First-principles data

A F atom occupying a N lattice site neighboring an Al atom occupying a Ga lattice site in GaN (charge +1, spin 1/2, about Cs symmetry, nucleus: Al with 1 F at 1.81 Å and 3 N at 1.85 to 1.86 Å, part of the defect, 3.56 Å from the atom with the most spin) was studied in PBEsol on HSE06 geometries (remark: this charge is never the stable one), where its ²⁷Al CQ equals 17.4 MHz and its Voronoi spin population of the atom equals 0.006 electrons. Within LAK on r2SCAN geometries, a Zn atom (bonded to 4 O at 1.93 to 2.04 Å) in amorphous ternary oxide containing indium and zinc in a mole ratio of 1 to 5 (melt-quench model no. 5, without defects) (remark: such values missed their lab check; a learned potential made the glass) is found to have a QCC C_Q for Zn-67 of 29.1 MHz. An O atom (bonded to 1 In, 1 Ga and 1 Zn at 1.80 to 2.14 Å) in amorphous In-Ga-Zn oxide (In:Ga:Zn = 1:2:1) (defect-free, quenched sample 8) was studied in LAK on r2SCAN geometries (remark: such values missed their lab check; a learned potential made the glass), where its nuclear quadrupole coupling constant C_Q of ¹⁷O equals 4.93 MHz. An O atom (bonded to 2 In and 2 Zn; 3.39 Å from the defect) at an O vacancy holding one H (charge -1; as H on metal; the missing O was bonded to 2 In, 1 Ga and 1 Zn; nearest metals In at 2.0 Å, In at 2.2 Å, Zn at 2.5 Å, Ga at 3.0 Å and Zn at 3.1 Å) in amorphous In-Ga-Zn-O (In:Ga:Zn = 2:1:3) was studied in DFT-r2SCAN (remark: such values missed their lab check; a learned potential made the glass; metals trap two of the electrons, and in HSE06 such forms are almost never as stable as charge +1), where its nuclear quadrupole coupling constant C_Q of ¹⁷O equals -2.28 MHz and its asymmetry parameter η of the electric field gradient tensor equals 0.51. Within DFT-r2SCAN, a Hg atom occupying a Ga lattice site in beta-Ga2O3 in C2/m, #12 (charge -1, on the Ga site with 6 O at 1.94 to 2.07 Å, atom: Ga with 6 O at 1.90 to 2.06 Å, 3.1 Å from the defect) is found to have a ground-state q_Bader(Ga) of 2.00 e and a Δq_Bader(Ga) relative to the pristine bulk of 0.00 e. Within DFT-r2SCAN, Y at the Σ13 (431)[-111] symmetric tilt grain boundary in bcc Mo (1.01 nm² per solute atom) (remark: only its sign was checked against measurements) is found to have a free-surface minus interface segregation energy per solute atom (Rice-Wang, negative = embrittling), with the most stable site on either fracture surface of -1.54 eV and a ΔW_sep (solute at its lowest-energy fracture-surface site) of -0.24 J/m^2. A Mg atom occupying a Si lattice site neighboring a C-on-Si antisite defect in 4H-SiC (4H polytype, charge +1, spin 3/2, on the hexagonal site of Si and the quasi-cubic site of Si, about Cs symmetry, nucleus: C with 3 C at 1.42 to 1.55 Å, part of the defect, 2.71 Å from the atom with the most spin) was studied in PBEsol on HSE06 geometries, where its isotropic HFCC for ¹³C equals 3.20 MHz, its ¹³C anisotropic hyperfine parameter b (A∥ = a + 2b) equals -0.30 MHz and its Voronoi spin population of the atom equals 0.001 electrons. Ru(chd)(CO)3 adsorbed on Ru(10-15) precovered with 5.9 NH per nm² (1.69 nm² cell, chd: 1,3-cyclohexadiene) was studied in RPBE//rev-vdW-DF2 (remark: the same calculation in rev-vdW-DF2 missed its lab check on clean surfaces; the layer rearranges into a higher form than its reference, and a lower one may exist; an adsorbed state may be short-lived; the search may have missed a lower arrangement of the layer), where its adsorption energy ΔE_ads (exothermic negative) equals -0.40 eV.